First-principles data

SnGeSiO6 (P312, no. 149) / BLYP+D3(BJ) / calculated widest gap in the density of states around EF 2.090 eV / calculated highest occupied to lowest unoccupied eigenvalue gap 2.090 eV
sellaite (magnesium fluoride), ε_biaxial = -1%, strain plane (001) / HSE06@PBE / calculated widest gap in the density of states around EF 9.457 eV / calculated highest occupied to lowest unoccupied eigenvalue gap 9.457 eV [experimental value: unstrained MgF2 (P42/mnm): band gap 12.0 eV]
FrRb2Ag3Sb2 (R-3m, no. 166), neutral antisite Sb on the Ag sublattice (Sb(Ag)), 32-atom supercell / DFT-HSE06 (remark: doubtful: the moment doesn't fit the electron count, so bands are partly filled on this k-mesh) / calculated widest gap in the density of states around EF 0.682 eV / calculated highest occupied to lowest unoccupied eigenvalue gap 0.000 eV / total spin magnetic moment of the cell 1 Bohr magnetons / largest on-site spin moment 0.345 Bohr magnetons
KSrRhH6 (F-43m), neutral Rh vacancy, 36-atom cell / DFT-r2SCAN / calculated widest gap in the density of states around EF 2.187 eV / calculated highest occupied to lowest unoccupied eigenvalue gap 0.000 eV